With rev-vdW-DF2, we obtain for the cyclic fragment cyclo[C(CH2CH3)(SiH3)CHCHCHCH] on the Si-terminated IrSi(011) slab (cell axes b < a < c) a d_min(C–Si), adsorbate C to surface Si of 1.93 angstrom, a d_min(C–Ir), adsorbate C to surface Ir of 2.30 angstrom, a d_max(C-C) within the adsorbate of 1.57 angstrom, a carbon–silicon bond length in the adsorbate of 1.92 angstrom and a silicon–hydrogen bond length in the adsorbate of 1.49 angstrom. Calculations on HfF4 adsorbed on Si(100)-(2×1), with one OH and one H on each dimer, and every OH on the same side of the row (coverage 0.85 per nm², intact) with rev-vdW-DF2//r2SCAN+rVV10 (remark: not checked against measurements) yield a ΔE_ads (negative means binding) of -1.28 eV. Calculations on the F_O defect in amorphous InGaZnO4 with a low mass density of 5.53 g cm⁻³ (average over sites, Fermi energy at the conduction band bottom, with respect to ½F2 and ½O2) with HSE06 (relaxed in HSE06) (remark: a learned potential made the glass; not checked against measurements; some of its traps are shallow in r2SCAN, and may ionise in a larger cell) yield a formation energy of the defect in the -1 charge state of 0.10 eV. With r2SCAN+rVV10, we obtain for monoclinic (P21/c) Hf0.5Zr0.5O2 with Sr on 3.12% of the cation sites and compensating vacancies on 1.56% of the O sites (stress-free, one quasi-random Zr16Hf15SrO63 cell) (remark: not checked against measurements) a smallest pseudocubic lattice constant of 5.121 angstrom, an intermediate pseudocubic lattice constant of 5.220 angstrom and a longest edge of the pseudocubic cell of 5.290 angstrom. Calculations on an antipolar Pbca HfO2 (100) slab in vacuum (6 cation layers) (orientation given for a 10.0 × 5.2 × 5.0 Å bulk cell, each surface carrying 4 adsorbed H2O per 26 Å²) with HSE06 on r2SCAN+rVV10 geometries (remark: not checked against measurements; some molecules are loosely bound and turn easily; sensitive to the arrangement of H) yield a magnitude of the vacuum-level offset between the two faces of 0.01 eV and a Δ(E_vac − E_VBM) relative to the bare film (bulk VBM, mean of the two faces) of 0.05 eV. Calculations on a 2-atom Ru cluster on the bare (001) surface of tetragonal, β-Mo2N-type W2N (most stable horizontal arrangement) with PBEsol (remark: the surface is metastable, as it has a lower form) yield a closest Ru···Ru contact within the cluster of 2.87 angstrom, a shortest distance to a surface N atom of 1.93 angstrom, a sum of the Bader charges of the cluster atoms of -0.76 e, a net spin magnetisation of the cluster by Hirshfeld partitioning of 0.0 Bohr magnetons and an adhesion energy relative to the free cluster frozen in its supported geometry (positive = bound) of 10.73 eV. Calculations on the reaction [C4H11O3Si]* + Mo(CO)6 → [C4H11O3Si]Mo(CO)5* + CO at a full inhibitor layer of butyltrihydroxysilane (bound by Si(nBu)(OH)3 + NH2* → SiC4H11O3* + NH3; 3.4 per nm²) on a-Si3N4 with 4.3 NH2/nm² and 4.3 NH/nm² (surface cell area 1.16 nm², p = 10 Pa) with transition-state theory on HSE06-D3(BJ)//r2SCAN+rVV10 (remark: not checked against measurements; from a constrained structure, not a true saddle; its edge-sharing tetrahedra may be unusually reactive; one patch of a glass that a learned potential made; the separated products may be too high; the slab has a lower form; with estimated vibrations) yield a log10 of net reaction events per site per second at 150 °C, disregarding competing reactions of -16.2, a log10 of net reaction events per site per second at 250 °C, disregarding competing reactions of -13.2 and a log10 of net reaction events per site per second at 350 °C, disregarding competing reactions of -11.1. With PBE0-D3(BJ)/SMD//B3LYP-D4, we obtain for HF2⁻-mediated Ge–O cleavage of GeF3-OSiH3, a cluster model of oxidized SiGe, in aqueous solution (microsolvated by 3 extra waters, 1 mol/L etchant, associative route) (remark: this method missed its lab check) a Gibbs free energy of the reactant complex relative to the separated reactants at 25 °C of 34.7 kJ mol⁻¹, a free energy of intermediate 1 (adduct) at 25 °C with respect to the separated reactants of -47.1 kJ mol⁻¹, a Gibbs free energy of TS2 (Ge–F bond formation with H transfer) relative to the separated reactants at 25 °C of -33.4 kJ mol⁻¹, a Gibbs free energy change from the separated reactants to the second intermediate, an adduct, at 25 °C of -73.1 kJ mol⁻¹, a relative Gibbs energy of intermediate 3 (adduct, 25 °C, separated reactants = 0) of -75.4 kJ mol⁻¹ and a fourth transition-state free energy with respect to infinitely separated reactants (germanium–oxygen bond cleavage, 25 °C) of -32.0 kJ mol⁻¹.